Calculated properties

r²SCAN gives orthorhombic Cs1 K1 Nb2 O6 (Amm2, No. 38) a conduction-band effective mass of 0.73 m_e.
r²SCAN gives monoclinic Mg6 S3 Se1 Te2 (Cm, No. 8) a conduction-band effective mass of 0.26 m_e.
r2SCAN+rVV10 predicts that orthorhombic C$_{4}$H$_{16}$Cl$_{6}$N$_{2}$Pt (Immm, No. 71) (remark: doubtful) has a conduction-band effective mass of 1.61 m_e.
GGA-PBEsol predicts that Cs4RbAuO2Te (P4/mmm) (on the lattice of Cs4RbAuO2Se) (remark: doubtful) has a conduction-band effective mass of 0.83 m_e.
GGA-PBEsol gives wurtzite-derived Zn$_{2}$PN$_{3}$ (uniaxially strained by -2.4% along [100]) a conduction-band effective mass of 0.33 m_e.
GGA-PBEsol predicts that orthorhombic Ag2 S3 Si1 (Cmc2$_{1}$, No. 36) has a conduction-band effective mass of 0.20 m_e.
HSE06+D3 gives CuNCO (Cmcm) (at 8 GPa) a conduction-band effective mass of 0.54 m_e.
GLLB-SC predicts that rutile SnO$_{2}$ has a conduction-band effective mass of 0.25 m_e. In experiments on it, the electron mass is 0.3 m_e (density-of-states).
GGA-PBEsol predicts that cubic Ir1 Li1 Sn1 Ti1 (F$\bar{4}$3m, No. 216) (at the lattice parameters of LiHfIrSn) has a conduction-band effective mass of 0.92 m_e.
GGA-PBEsol gives tetragonal Hf2 Ni4 Sb4 Zr1 (I$\bar{4}$2m, No. 121) (remark: doubtful: the k-points may have missed a band edge, or a crossing of bands) a conduction-band effective mass of 1.06 m_e.
r2SCAN+D4 gives hexagonal O2 Si1 (P6$_{3}$22, No. 182) a conduction-band effective mass of 0.57 m_e. In the lab, O2 Si1 (amorphous) shows an electron mass of 0.5 m_e (film, tunnelling effective mass, thermally grown thin oxide, Fowler-Nordheim tunnelling).
DFT-LDA predicts that rhombohedral H1 I2 Sc1 (R3m, No. 160) (shear strain of +1.5% between the [1$\bar{1}$00] and [0001] directions) (remark: doubtful: the result may have an error that comes from the set-up or the analysis) has a conduction-band effective mass of 0.83 m_e.
SOGGA gives triclinic Se3 Sn1 Tl2 (P$\bar{1}$, No. 2) a conduction-band effective mass of 0.25 m_e.
r²SCAN gives monoclinic Al1 Ga2 N4 Sc1 (Pm, No. 6) (at a pressure of 6 GPa) a conduction-band effective mass of 0.30 m_e.
TPSS predicts that orthorhombic As1 Hf2 K1 O6 (Amm2, No. 38) (at a pressure of 6 GPa) has a conduction-band effective mass of 1.15 m_e.
r²SCAN gives hexagonal Al1 La1 O1 Si1 (P6$_{3}$mc, No. 186) (at a pressure of 2.5 GPa) a conduction-band effective mass of 0.30 m_e.
HSE06+D3 predicts that triclinic C$_{6}$H$_{2}$Al$_{2}$Cl$_{2}$O$_{4}$ (P$\bar{1}$, No. 2) has a conduction-band effective mass of 2.07 m_e.
HSE predicts that Hf2Ni2AlAs (I-42d) (+2% uniaxial strain along [001], other dimensions held) (remark: doubtful) has a conduction-band effective mass of 0.42 m_e.
GGA-PBEsol predicts that trigonal Pb1 Te6 Zn5 (P3m1, No. 156) has a conduction-band effective mass of 0.60 m_e.
GGA-PBEsol predicts that rhombohedral Ge1 Hf1 Mg2 O6 (R3, No. 146) (uniaxially strained by +3.6% along [0001]) has a conduction-band effective mass of 0.43 m_e.
GGA-PBEsol gives orthorhombic Nb2 O5 (Pmma, No. 51) a conduction-band effective mass of 0.52 m_e. In the lab, Nb2 O5 (α) shows an electron mass of 4 m_e (oxygen-deficient, n-type, Seebeck effect).
GGA-PBEsol gives SrNiSO6 (P312) (+1% biaxial strain in the (0001) plane, other dimensions held) a conduction-band effective mass of 2.61 m_e.
r²SCAN predicts that tetragonal As2 Mg4 P1 Rb1 (P4/mmm, No. 123) (remark: doubtful) has a conduction-band effective mass of 0.38 m_e.
DFT-LDA gives fluorite CaF$_{2}$ a conduction-band effective mass of 0.54 m_e.
r2SCAN+D3(BJ) gives triclinic C2 Cl16 Si6 (P$\bar{1}$, No. 2) (at a pressure of 4.5 GPa) a conduction-band effective mass of 0.97 m_e.
GGA-PBEsol gives triclinic Ge2 Mn1 O5 (P$\bar{1}$, No. 2) (at the lattice parameters of HgGe$_{2}$O$_{5}$) a conduction-band effective mass of 0.27 m_e.
DFT-LDA gives C30H18 (P21/c) (at 4 GPa) a conduction-band effective mass of 1.54 m_e.
LDA (VWN) gives rhombohedral I2 Sr2 Te1 (R$\bar{3}$m, No. 166) a conduction-band effective mass of 0.64 m_e.
GLLB-SC predicts that tetragonal Cu1 In1 Mg2 Se4 (I$\bar{4}$, No. 82) (at a pressure of 6 GPa) has a conduction-band effective mass of 0.19 m_e.
r²SCAN gives Zn2As2O7 (P-1) a conduction-band effective mass of 0.32 m_e.
GGA-PBEsol gives rhombohedral Ba1 Nb1 O6 Pb1 Sc1 (R3, No. 146) a conduction-band effective mass of 0.85 m_e.
r2SCAN+D3(BJ) gives monoclinic S2 Sb1 (C2/m, No. 12) (+3% biaxial strain parallel to (001), zero out-of-plane strain) a conduction-band effective mass of 0.75 m_e.